- zinc-blende GaP, nearest-neighbor Mg_Ga–V_P pair, charge -1, spin 1/2, about Cs symmetry, nucleus: P with 4 Ga at 2.35 to 2.38 Å, 5.85 Å from the atom with the most spin, mean of 2 alike: r²SCAN on HSE06 geometries (remark: the isotropic part lacks core polarization) isotropic ³¹P hyperfine coupling a 106 MHz, axial ³¹P hyperfine coupling b (A∥ = a + 2b) 10.8 MHz
- zinc-blende InP (No. 216), nearest-neighbor Se_P–V_P pair, charge +1, spin 1/2, about C1 symmetry, nucleus: P with 4 In at 2.55 to 2.56 Å, 2.55 Å from the atom with the most spin: PBEsol on HSE06 geometries (remark: this charge is never the stable one; the isotropic part lacks core polarization; in a test radical the isotropic part was over 25% off the all-electron value) isotropic ³¹P hyperfine coupling a 122 MHz, axial ³¹P hyperfine coupling b (A∥ = a + 2b) 20.4 MHz